Calculated properties

Calculations on CoO2Pb2Se2Zn (space group P3m1, no. 156) with HSE06 (remark: not the ground state) yield a net spin moment of 0.38 μB/atom.